Computed values

## MgTaRh2 [Fm-3m]
DFT-r2SCAN results
E_form: -0.61 eV/atom

## AuSbTe2 [Amm2]
PET-MAD-S 1.6 (machine-learned potential) results
E_form: -0.05 eV/atom

## anatase-type ZrO2 [I41/amd]
N12 results
E_form: -3.42 eV/atom
measured: ZrO2 (phase not stated): formation enthalpy -1100.6 kJ/mol (298 K)

## LiMgSc8Cu2Zn4 [P2/m]
DFT-r2SCAN results
E_form: -0.27 eV/atom

## BaPbUCoO6 [P4/nmm]
DFT-PBEsol results
E_form: -2.25 eV/atom

## WSb4 [C2/c]
rev-vdW-DF2 results
remark: doubtful: it includes the strain energy of another functional's geometry
E_form: 0.43 eV/atom

## CaLaNi2Pb2 [P-3m1]
DFT-HSE06 results
E_form: -0.38 eV/atom

## Ga6As5Sb [Pm]
DFT-HSE06 results
remark: doubtful: it includes the strain energy of another functional's geometry
E_form: -0.42 eV/atom